Relaxed structures from a DFT study of these cases:
- S on Si's site with added H near the interface of Si3N4 on Si(001)
- S on Si's site near the interface of Si3N4 on Si(001)

They can include metastable forms and reference structures, such as a clean host or a free molecule. Learned potentials proposed many of the starting structures, and made any amorphous part.

A periodic cell (H19N72SSi162, charge -1), relaxed in r2SCAN:
254
Lattice="11.5491 0 0 0 11.5491 0 0.5542 0.4135 28.1478" pbc="T T T"
N 6.868 3.528 0.02
Si 6.572 8.95 0.045
N 11.405 5.029 0.086
N 6.567 10.638 0.12
H 0.12 5.986 0.284
N 4.047 3.926 0.458
N 4.167 0.224 0.569
Si 9.721 0.459 0.796
Si 9.929 4.556 0.98
Si 9.728 8.467 0.97
Si 2.489 3.457 1.141
Si 5.648 3.792 1.208
Si 2.558 11.517 1.234
Si 2.82 7.721 1.31
Si 5.654 11.413 1.411
Si 5.215 7.828 1.535
Si 9.973 2.367 2.216
Si 2.134 5.656 2.324
Si 9.776 6.389 2.368
Si 5.889 5.801 2.494
Si 9.636 10.206 2.475
Si 5.998 1.914 2.573
Si 2.171 9.632 2.562
Si 2.274 1.801 2.699
Si 5.72 9.671 2.92
Si 8.04 2.157 3.719
Si 0.199 6.044 3.677
Si 0.108 9.88 3.75
Si 0.209 2.143 3.78
Si 7.875 6.04 3.752
Si 3.97 5.762 3.872
Si 7.828 9.842 3.94
Si 4.151 1.923 4.05
Si 3.843 9.725 4.21
Si 0.189 4.104 5.096
Si 7.931 4.075 5.107
Si 0.184 7.912 5.106
Si 0.17 0.217 5.181
Si 7.894 0.263 5.213
Si 7.854 7.872 5.215
Si 4.05 3.922 5.292
Si 3.953 7.688 5.303
Si 4.008 0.112 5.484
Si 9.834 4.054 6.498
Si 9.825 7.83 6.494
Si 9.811 0.169 6.58
Si 2.065 4.024 6.553
Si 6.023 4.024 6.553
Si 2.023 7.831 6.594
Si 5.936 7.823 6.578
Si 2.014 0.191 6.678
Si 6.015 0.175 6.675
Si 9.804 2.146 7.894
Si 5.972 5.927 7.948
Si 9.815 5.949 7.906
Si 9.811 9.726 7.876
Si 2.038 2.144 7.973
Si 5.978 2.137 7.969
Si 2.056 5.923 7.951
Si 2.068 9.749 7.954
Si 5.979 9.736 7.951
Si 4.007 2.143 9.283
Si 7.911 2.142 9.306
Si 11.676 2.144 9.326
Si 4.011 5.944 9.277
Si 7.899 5.941 9.288
Si 11.702 5.933 9.318
Si 7.918 9.695 9.274
Si 11.691 9.711 9.295
Si 4.023 9.755 9.279
Si 7.92 11.677 10.521
Si 4.023 0.161 10.562
Si 11.669 11.685 10.554
Si 3.998 4.058 10.671
Si 7.862 4.067 10.704
Si 11.692 4.064 10.719
Si 4.02 7.836 10.689
Si 7.878 7.809 10.715
Si 11.724 7.817 10.734
Si 6.002 0.183 11.819
Si 2.053 11.695 11.847
Si 9.783 11.665 11.943
Si 5.91 4.043 12.035
Si 2.092 4.094 12.058
Si 9.776 4.059 12.081
Si 2.122 7.836 12.115
Si 5.93 7.814 12.084
Si 9.794 7.777 12.098
Si 5.855 2.036 13.18
Si 1.954 2.051 13.165
Si 5.988 9.875 13.232
Si 9.738 2.049 13.267
Si 9.791 9.757 13.34
Si 2.081 9.875 13.319
Si 5.877 5.894 13.534
Si 2.14 5.936 13.589
Si 9.796 5.908 13.583
H 3.094 1.968 14.097
Si 7.772 2.015 14.479
Si 4.069 10.176 14.54
Si 11.657 2.02 14.565
Si 7.857 9.75 14.665
Si 11.708 9.785 14.7
Si 7.802 5.835 14.908
Si 11.762 5.923 14.978
Si 4.029 5.982 15.106
S 4.623 2.257 15.604
Si 4.134 8.335 15.948
Si 7.82 11.733 15.914
Si 11.621 11.734 16.005
Si 7.839 3.729 16.063
Si 11.729 3.782 16.086
Si 7.772 7.865 16.125
Si 11.842 7.982 16.234
Si 4.038 0.302 16.29
Si 4.014 3.913 16.971
H 9.602 9.791 17.145
Si 9.665 0.687 17.277
Si 9.791 3.161 17.274
Si 9.738 8.3 17.298
Si 1.95 0.264 17.411
Si 2.359 8.7 17.386
Si 5.931 8.534 17.471
Si 6.067 11.666 17.47
Si 6.181 3.231 17.684
Si 1.788 3.309 17.771
N 6.153 10.098 18.257
N 2.094 10.265 18.262
N 6.332 1.547 18.496
N 1.574 1.641 18.51
N 2.776 7.451 18.546
H 6.346 6.588 18.715
N 5.662 7.343 18.714
N 9.811 4.001 18.882
H 11.588 7.198 18.907
H 6.917 10.035 18.941
N 6.694 4.35 18.992
N 1.322 4.538 18.967
N 4.023 5.108 19.449
Si 4.185 6.846 19.402
N 11.125 9.897 19.449
Si 9.915 11.16 19.4
Si 1.362 7.349 19.539
Si 9.823 8.71 19.611
Si 8.251 4.072 19.704
Si 11.326 4.251 19.775
Si 1.238 10.161 19.795
Si 0.751 1.365 20.074
N 8.742 10.07 20.123
Si 6.446 1.693 20.239
Si 5.397 4.312 20.201
N 10.642 0.859 20.267
Si 2.468 4.909 20.275
H 10.019 1.641 20.441
N 1.64 8.748 20.553
N 7.852 2.62 20.652
N 5.13 2.717 20.717
N 0.493 2.924 20.674
N 1.753 6.353 20.823
N 1.581 11.54 20.826
H 4.015 10.264 20.87
N 9.309 7.762 20.996
H 6.142 8.676 21.035
N 8.411 5.053 21.122
N 4.167 7.188 21.182
N 10.967 5.077 21.287
N 6.006 0.565 21.52
Si 2.59 7.744 21.529
H 6.526 5.811 21.614
Si 8.359 9.215 21.603
N 5.789 5.119 21.68
Si 9.612 6.157 21.7
N 6.631 9.216 21.748
N 3.094 4.388 21.82
N 3.998 10.402 21.883
Si 8.314 3.594 22.023
Si 11.259 3.497 22.061
Si 4.899 1.799 22.162
Si 4.292 5.72 22.215
Si 2.66 11.479 22.23
Si 5.712 10.575 22.295
N 3.183 1.581 22.366
N 9.8 2.789 22.413
H 11.604 8.764 22.479
Si 2.517 3.112 22.839
H 11.034 11.577 22.8
N 11.32 7.978 23.053
N 2.425 8.085 23.118
N 0.835 3.045 23.227
N 8.976 9.541 23.236
N 9.307 6.42 23.435
N 7.998 3.807 23.734
N 5.453 2.035 23.821
Si 9.832 8.088 23.836
N 2.113 10.842 23.811
N 10.905 11.525 23.811
N 8.235 0.945 23.863
Si 9.116 2.415 23.925
N 4.227 5.957 23.922
Si 1.118 7.435 23.934
N 6.064 10.823 24.006
N 1.368 5.793 24.094
H 4.447 7.922 24.244
Si 9.241 11.081 24.179
Si 2.683 9.252 24.321
Si 6.599 0.881 24.445
N 3.097 3.534 24.376
H 0.606 5.279 24.527
Si 8.405 5.328 24.491
Si 2.836 5.207 24.748
N 4.316 8.823 24.694
Si 11.995 2.742 24.846
Si 0.812 11.54 24.774
N 7.054 6.302 24.892
Si 5.506 5.643 25.02
N 10.29 2.503 25.093
Si 4.479 2.798 25.07
N 1.42 8.435 25.33
Si 5.572 9.768 25.289
N 1.309 1.485 25.532
N 10.112 8.398 25.558
N 5.251 4.142 25.792
N 11.959 4.087 25.902
N 8.822 10.836 25.856
N 9.132 4.888 26.021
N 11.899 10.716 26.146
N 6.589 1.008 26.188
N 3.938 1.731 26.313
Si 10.322 3.724 26.261
N 6.996 8.839 26.28
Si 11.677 9.038 26.265
Si 6.779 7.077 26.449
Si 8.832 9.225 26.356
N 2.824 5.341 26.488
N 4.76 10.579 26.521
N 5.203 6.521 26.573
Si 2.319 1.716 26.938
Si 5.049 0.634 26.999
H 4.055 10.035 27.001
Si 8.014 11.938 27.031
Si 4.452 5.064 27.072
Si 1.427 4.576 27.16
H 10.287 3.259 27.645
Si 8.594 5.083 27.687
N 7.802 6.583 27.692
Si 12.008 11.079 27.825
N 9.046 1.333 27.894
N 2.067 3.179 27.932
H 2.997 8.321 28.026
N 11.616 9.248 28.029
N 2.05 11.881 27.989
H 7.766 2.974 28.114
H 8.394 7.312 28.08
N 8.853 9 28.063

A periodic cell (H19N72SSi162, charge +1), relaxed in r2SCAN:
254
Lattice="11.5491 0 0 0 11.5491 0 0.5542 0.4135 28.1478" pbc="T T T"
N 6.869 3.525 0.022
N 11.409 5.027 0.086
Si 6.573 8.95 0.05
N 6.564 10.638 0.117
H 0.117 5.99 0.27
N 4.051 3.929 0.456
N 4.169 0.226 0.566
Si 9.723 0.456 0.796
Si 9.933 4.555 0.979
Si 9.73 8.464 0.972
Si 2.493 3.456 1.141
Si 5.652 3.794 1.211
Si 2.562 11.518 1.233
Si 2.83 7.721 1.32
Si 5.657 11.415 1.409
Si 5.224 7.828 1.548
Si 9.98 2.365 2.218
Si 2.144 5.657 2.332
Si 9.784 6.386 2.374
Si 5.901 5.802 2.507
Si 9.645 10.202 2.483
Si 6.007 1.914 2.578
Si 2.181 9.634 2.569
Si 2.282 1.801 2.702
Si 5.734 9.676 2.928
Si 8.052 2.155 3.728
Si 0.207 6.044 3.686
Si 0.217 2.141 3.786
Si 7.891 6.042 3.772
Si 0.118 9.878 3.76
Si 3.98 5.761 3.882
Si 7.843 9.84 3.957
Si 4.16 1.922 4.054
Si 3.855 9.727 4.216
Si 0.205 4.103 5.103
Si 7.95 4.072 5.119
Si 0.2 7.911 5.119
Si 0.186 0.215 5.191
Si 7.915 0.262 5.232
Si 7.878 7.875 5.246
Si 4.065 3.919 5.298
Si 3.966 7.689 5.309
Si 4.022 0.113 5.492
Si 9.857 4.053 6.512
Si 9.859 7.835 6.534
Si 9.837 0.169 6.604
Si 2.082 4.023 6.561
Si 6.037 4.024 6.558
Si 2.04 7.833 6.607
Si 5.945 7.824 6.591
Si 2.031 0.193 6.69
Si 6.03 0.175 6.684
Si 9.849 2.15 7.914
Si 9.854 5.938 7.938
Si 9.865 9.736 7.929
Si 2.062 2.147 7.985
Si 5.999 2.139 7.976
Si 2.074 5.923 7.959
Si 5.982 5.922 7.958
Si 5.992 9.738 7.965
Si 2.089 9.752 7.969
Si 4.03 2.147 9.293
Si 7.941 2.147 9.298
Si 4.02 5.943 9.292
Si 7.915 5.949 9.289
Si 7.938 9.677 9.28
Si 4.035 9.753 9.3
Si 11.72 2.153 9.361
Si 0.2 5.915 9.359
Si 0.208 9.738 9.369
Si 7.998 11.67 10.488
Si 0.221 0.185 10.643
Si 4.06 0.169 10.577
Si 4.02 4.057 10.691
Si 7.916 4.08 10.687
Si 4.024 7.83 10.707
Si 7.882 7.799 10.741
Si 0.219 4.046 10.786
Si 11.749 7.804 10.764
Si 6.076 11.671 11.762
Si 9.829 11.662 11.947
Si 2.17 0.19 11.984
Si 5.953 4.104 12.015
Si 9.814 4.079 12.085
Si 2.14 7.809 12.148
Si 5.916 7.805 12.116
Si 9.804 7.776 12.108
Si 2.175 4.064 12.173
Si 6.091 2.035 13.045
Si 9.779 2.059 13.235
Si 5.993 9.874 13.248
Si 2.067 9.841 13.339
Si 9.796 9.757 13.342
Si 2.071 2.068 13.425
Si 5.866 5.892 13.605
Si 9.796 5.916 13.598
Si 2.152 5.928 13.674
H 4.888 1.848 13.867
Si 7.86 2.018 14.504
Si 4.051 10.131 14.53
Si 11.637 2.019 14.597
Si 7.862 9.745 14.664
Si 11.691 9.786 14.716
Si 7.804 5.858 14.931
Si 11.739 5.925 15.005
Si 4.02 6.021 15.229
S 3.293 2.288 15.289
Si 7.841 11.731 15.9
Si 4.094 8.342 15.97
Si 11.597 11.728 16.029
Si 3.897 0.35 16.14
Si 7.815 3.744 16.055
Si 11.679 3.79 16.098
Si 7.749 7.888 16.146
Si 11.803 7.986 16.246
H 9.588 9.807 17.146
Si 9.644 0.681 17.304
Si 9.751 3.154 17.289
Si 9.71 8.318 17.317
Si 6.011 11.776 17.339
Si 3.94 4.295 17.41
Si 5.881 8.595 17.442
Si 2.307 8.708 17.39
Si 1.931 11.781 17.425
Si 6.166 3.245 17.68
Si 1.742 3.309 17.758
N 6.018 10.207 18.138
N 2.055 10.247 18.282
N 1.578 1.64 18.499
N 6.293 1.576 18.451
N 2.734 7.435 18.523
N 5.613 7.442 18.724
N 9.777 4.002 18.881
N 1.256 4.547 18.949
H 11.548 7.187 18.891
H 6.724 10.194 18.885
N 6.675 4.36 18.962
H 6.415 6.865 18.956
N 3.995 5.067 19.25
Si 4.148 6.882 19.374
Si 9.889 11.16 19.425
Si 1.316 7.34 19.528
N 11.092 9.894 19.466
Si 9.785 8.717 19.625
Si 8.227 4.076 19.7
Si 11.281 4.25 19.779
Si 1.202 10.152 19.813
Si 0.75 1.367 20.071
N 8.707 10.078 20.135
N 10.637 0.874 20.249
Si 6.424 1.678 20.214
Si 5.388 4.282 20.169
Si 2.388 4.89 20.254
H 10.018 1.652 20.45
N 1.608 8.728 20.545
N 7.818 2.623 20.629
N 5.099 2.698 20.678
N 0.49 2.932 20.667
N 1.715 6.337 20.806
H 4.012 10.297 20.848
N 1.562 11.534 20.825
N 9.272 7.756 20.993
H 6.131 8.691 21.01
N 8.381 5.049 21.117
N 4.117 7.13 21.133
N 10.934 5.07 21.287
N 5.989 0.553 21.49
Si 2.552 7.726 21.522
N 5.75 5.129 21.604
H 6.512 5.794 21.554
Si 8.336 9.213 21.62
Si 9.586 6.156 21.705
N 3.101 4.374 21.752
N 6.607 9.204 21.75
N 3.983 10.395 21.865
Si 8.302 3.581 22.015
Si 4.887 1.785 22.147
Si 11.244 3.491 22.061
Si 4.269 5.703 22.201
Si 2.648 11.468 22.229
N 3.172 1.574 22.34
Si 5.694 10.566 22.295
N 9.786 2.769 22.39
H 11.595 8.786 22.514
Si 2.51 3.103 22.812
H 11.031 11.565 22.799
N 11.312 7.97 23.046
N 2.424 8.073 23.109
N 0.832 3.047 23.214
N 8.966 9.533 23.239
N 9.3 6.415 23.433
N 7.993 3.801 23.721
N 5.449 2.026 23.798
Si 9.827 8.081 23.842
N 2.108 10.833 23.803
N 10.901 11.516 23.81
N 8.23 0.936 23.853
Si 9.11 2.405 23.917
N 4.228 5.944 23.896
Si 1.112 7.427 23.931
N 6.055 10.82 23.997
N 1.37 5.782 24.071
H 4.453 7.921 24.231
Si 9.238 11.075 24.182
N 3.105 3.533 24.337
Si 2.681 9.242 24.319
Si 6.596 0.876 24.439
H 0.61 5.267 24.511
Si 8.399 5.322 24.492
Si 2.834 5.198 24.738
N 4.316 8.82 24.681
Si 11.995 2.74 24.84
Si 0.809 11.536 24.774
N 7.05 6.3 24.881
Si 5.503 5.641 25.012
N 10.289 2.507 25.075
Si 4.477 2.792 25.054
N 1.417 8.428 25.322
Si 5.57 9.765 25.288
N 1.31 1.483 25.523
N 10.11 8.396 25.559
N 5.245 4.137 25.774
N 11.959 4.085 25.894
N 8.82 10.834 25.855
N 9.126 4.881 26.016
N 11.904 10.71 26.146
N 6.587 1.007 26.18
N 3.935 1.732 26.301
Si 10.32 3.721 26.254
N 6.992 8.838 26.279
Si 11.677 9.033 26.267
Si 6.775 7.075 26.442
Si 8.83 9.222 26.359
N 2.824 5.329 26.474
N 4.752 10.58 26.513
N 5.196 6.517 26.558
Si 2.319 1.714 26.937
Si 5.046 0.634 26.994
H 4.051 10.036 26.999
Si 8.012 11.938 27.029
Si 4.453 5.056 27.064
Si 1.426 4.572 27.157
H 10.283 3.253 27.636
Si 8.592 5.081 27.685
N 7.797 6.58 27.685
Si 12.011 11.074 27.826
N 9.047 1.329 27.895
N 2.068 3.179 27.932
H 3.008 8.321 28.036
N 11.617 9.243 28.029
N 2.051 11.881 27.989
H 7.767 2.972 28.118
H 8.385 7.31 28.077
N 8.854 8.998 28.067

A periodic cell (H19N72SSi162, charge +1), relaxed in r2SCAN:
254
Lattice="11.5491 0 0 0 11.5491 0 0.5542 0.4135 28.1478" pbc="T T T"
N 6.864 3.52 0.025
Si 6.566 8.945 0.043
N 11.402 5.022 0.102
N 6.56 10.633 0.124
H 0.097 5.991 0.273
N 4.041 3.921 0.468
N 4.159 0.217 0.577
Si 9.717 0.452 0.8
Si 9.921 4.547 0.979
Si 9.721 8.464 0.969
Si 2.483 3.447 1.147
Si 5.644 3.782 1.21
Si 2.551 11.506 1.236
Si 2.814 7.704 1.315
Si 5.647 11.402 1.414
Si 5.21 7.817 1.535
Si 9.968 2.357 2.217
Si 2.125 5.641 2.332
Si 9.768 6.378 2.37
Si 5.884 5.789 2.496
Si 9.632 10.194 2.485
Si 5.996 1.9 2.575
Si 2.163 9.615 2.566
Si 2.268 1.787 2.704
Si 5.715 9.656 2.925
Si 8.039 2.135 3.72
Si 0.185 6.024 3.684
Si 0.201 2.12 3.784
Si 7.87 6.021 3.756
Si 0.098 9.852 3.761
Si 3.966 5.742 3.874
Si 7.825 9.818 3.947
Si 4.148 1.902 4.051
Si 3.837 9.703 4.213
Si 0.182 4.081 5.099
Si 7.928 4.053 5.105
Si 0.168 7.884 5.123
Si 0.164 0.192 5.185
Si 7.893 0.24 5.217
Si 7.85 7.847 5.225
Si 4.046 3.899 5.291
Si 3.947 7.664 5.305
Si 4.004 0.09 5.485
Si 2.061 3.998 6.55
Si 6.02 3.999 6.548
Si 9.827 4.023 6.502
Si 9.809 7.793 6.526
Si 9.808 0.136 6.591
Si 2.017 7.803 6.595
Si 5.931 7.796 6.582
Si 6.013 0.147 6.674
Si 2.01 0.165 6.678
Si 9.81 2.117 7.899
Si 2.05 5.894 7.949
Si 5.968 5.893 7.949
Si 9.811 5.895 7.939
Si 9.806 9.696 7.904
Si 2.034 2.118 7.969
Si 5.978 2.112 7.963
Si 2.061 9.721 7.952
Si 5.975 9.709 7.952
Si 4.006 2.115 9.269
Si 7.91 2.107 9.3
Si 11.682 2.11 9.333
Si 4.006 5.924 9.268
Si 7.879 5.894 9.313
Si 11.716 5.879 9.338
Si 4.017 9.713 9.271
Si 7.901 9.656 9.296
Si 11.698 9.667 9.311
Si 4.016 11.677 10.538
Si 7.941 11.654 10.526
Si 11.671 11.652 10.556
Si 3.996 4.033 10.652
Si 7.874 4.009 10.725
Si 4.011 7.803 10.693
Si 7.868 7.764 10.738
Si 11.722 7.764 10.743
Si 11.719 4.006 10.752
Si 2.062 11.625 11.841
Si 5.996 11.63 11.794
Si 5.881 4.061 12.05
Si 9.799 11.632 11.956
Si 9.796 4.049 12.097
Si 2.142 4.058 12.103
Si 9.792 7.749 12.103
Si 2.117 7.769 12.119
Si 5.908 7.762 12.1
Si 5.986 1.984 13.113
Si 2.071 1.974 13.172
Si 9.816 2.033 13.253
Si 9.794 9.727 13.348
Si 2.059 9.803 13.312
Si 5.986 9.813 13.26
Si 2.151 5.894 13.643
Si 5.855 5.871 13.608
Si 9.796 5.899 13.6
S 4.051 1.611 14.226
Si 7.842 2.007 14.539
Si 4.043 9.96 14.537
Si 11.758 2.013 14.611
Si 7.864 9.716 14.672
Si 11.703 9.759 14.71
Si 7.806 5.841 14.93
Si 11.755 5.919 14.995
Si 4.012 5.939 15.2
H 3.87 3.186 15.685
Si 7.869 11.704 15.914
Si 4 0.244 16.04
Si 4.112 8.212 15.976
Si 11.616 11.712 16.015
Si 7.84 3.746 16.084
Si 11.736 3.798 16.108
Si 7.768 7.866 16.163
Si 11.839 7.977 16.258
Si 3.964 4.035 16.885
H 9.612 9.793 17.118
Si 9.678 0.691 17.293
Si 9.794 3.163 17.285
Si 9.741 8.308 17.319
Si 1.95 0.3 17.381
Si 2.361 8.709 17.397
Si 6.05 11.771 17.353
Si 5.893 8.563 17.456
Si 6.154 3.281 17.685
Si 1.804 3.38 17.789
N 6.001 10.194 18.128
N 2.134 10.306 18.23
N 6.27 1.589 18.449
N 1.619 1.682 18.478
N 2.78 7.472 18.557
N 5.654 7.45 18.765
N 9.809 4.019 18.869
H 6.425 6.804 18.912
H 11.591 7.227 18.921
H 6.636 10.166 18.934
N 6.667 4.381 18.973
N 1.316 4.588 18.979
Si 4.188 6.885 19.435
N 11.152 9.911 19.422
Si 9.937 11.167 19.408
N 4.025 5.149 19.462
Si 1.364 7.376 19.557
Si 9.839 8.728 19.625
Si 8.238 4.091 19.685
Si 11.324 4.277 19.781
Si 1.264 10.193 19.782
Si 0.784 1.394 20.058
N 8.769 10.09 20.13
N 10.674 0.891 20.217
Si 6.422 1.71 20.221
Si 5.383 4.341 20.216
Si 2.467 4.946 20.294
H 10.048 1.663 20.422
N 1.665 8.785 20.545
N 7.84 2.632 20.609
N 5.119 2.738 20.707
N 0.506 2.947 20.662
N 1.751 6.387 20.843
N 1.605 11.57 20.804
H 4.014 10.297 20.867
N 9.304 7.771 20.988
N 8.405 5.06 21.101
H 6.127 8.668 21.055
N 4.171 7.213 21.204
N 10.959 5.085 21.289
N 5.995 0.58 21.499
Si 2.596 7.779 21.544
H 6.535 5.817 21.646
Si 8.359 9.229 21.606
N 5.787 5.137 21.692
Si 9.604 6.166 21.7
N 6.631 9.242 21.73
N 3.095 4.407 21.825
N 3.995 10.415 21.882
Si 8.314 3.593 22.001
Si 11.256 3.498 22.057
Si 4.895 1.816 22.162
Si 4.289 5.739 22.236
Si 2.663 11.496 22.239
Si 5.708 10.589 22.295
N 3.181 1.599 22.361
N 9.794 2.775 22.381
H 11.599 8.796 22.519
Si 2.514 3.128 22.843
H 11.03 11.574 22.804
N 11.313 7.982 23.052
N 2.416 8.104 23.128
N 0.831 3.051 23.221
N 8.972 9.546 23.235
N 9.294 6.427 23.428
N 8.003 3.812 23.709
N 5.449 2.043 23.819
Si 9.825 8.092 23.84
N 2.106 10.855 23.811
N 10.898 11.527 23.813
N 8.229 0.949 23.859
Si 9.115 2.416 23.908
N 4.219 5.967 23.937
Si 1.112 7.443 23.94
N 6.059 10.833 24.004
N 1.363 5.8 24.099
Si 9.234 11.086 24.183
H 4.436 7.926 24.255
Si 2.677 9.265 24.334
Si 6.595 0.89 24.45
N 3.09 3.542 24.382
H 0.599 5.29 24.533
Si 8.395 5.33 24.486
N 4.31 8.832 24.696
Si 11.994 2.75 24.845
Si 2.827 5.214 24.761
Si 0.803 11.548 24.779
N 7.046 6.303 24.892
Si 5.499 5.646 25.031
N 10.288 2.515 25.073
Si 4.472 2.802 25.075
N 1.414 8.444 25.336
Si 5.569 9.775 25.289
N 1.301 1.491 25.537
N 10.105 8.4 25.56
N 5.245 4.142 25.798
N 11.954 4.091 25.905
N 8.814 10.839 25.858
N 9.119 4.886 26.014
N 6.583 1.013 26.193
N 11.888 10.72 26.15
N 3.931 1.734 26.318
Si 10.314 3.726 26.253
N 6.991 8.84 26.284
Si 11.669 9.041 26.268
Si 8.826 9.226 26.358
N 2.818 5.341 26.501
Si 6.776 7.076 26.452
N 4.757 10.583 26.523
N 5.2 6.52 26.584
Si 2.312 1.715 26.943
Si 5.042 0.636 27.003
H 4.049 10.038 26.996
Si 8.006 11.937 27.035
Si 4.447 5.062 27.081
Si 1.42 4.574 27.168
H 10.268 3.25 27.633
Si 8.585 5.078 27.683
N 7.798 6.58 27.697
Si 12.003 11.076 27.829
N 9.039 1.326 27.905
N 2.057 3.176 27.942
H 2.986 8.301 28.033
N 11.61 9.247 28.033
N 2.043 11.878 27.994
H 7.762 2.968 28.115
H 8.397 7.306 28.078
N 8.848 8.999 28.067
